TeSe2 (space group P21/c) by r2SCAN+rVV10 => EFG tensor eigenvalue V_zz for Te -99.3 ×10²¹ V/m², EFG asymmetry (Te) 0.19
PdAgAl2 (space group Fm-3m) by DFT-r2SCAN => calculated energy band gap 0.00 eV
CoTeSe (space group P213) by DFT-r2SCAN => EFG tensor eigenvalue V_zz for Co -2.22 ×10²¹ V/m², EFG asymmetry (Co) 0.00, abs(C_Q) for Co 22.5 MHz, max. NQR freq. (Co) 4.82 MHz, EFG tensor eigenvalue V_zz for Te 46.9 ×10²¹ V/m², EFG asymmetry (Te) 0.00
ErBiGeO5 (space group Pbca) by DFT-r2SCAN => average electron effective mass 0.55 m_0
CsCdIBr2 (space group P21/m) by r2SCAN+rVV10 shifted to the HSE06 gap => refractive index for 589 nm light polarised parallel to the b-axis 1.87, principal refractive index at 589 nm (axis nearly normal to the ab plane) 1.90, index of refraction at 589 nm along a principal axis tilted 4° from a 1.96
Cs2CeSm2S6 (space group C2/m) by r2SCAN+rVV10 => average Bader volume of Cs 37.9 Å³, average Bader volume of Ce 18.5 Å³, average Bader volume of Sm 18.0 Å³, average Bader volume of S 34.2 Å³
BiGaF6 (space group R-3) by r2SCAN shifted to the HSE06 gap with spin–orbit coupling => zero-frequency electronic refractive index 1.62, high-frequency dielectric constant 2.64, n at 589 nm 1.65, Δn(λ → ∞) 0.005, birefringence at a wavelength of 589 nm 0.005, Abbe value 37
AgIn2Po3I (space group Cm) by r2SCAN+rVV10 => average electron effective mass 0.12 m_0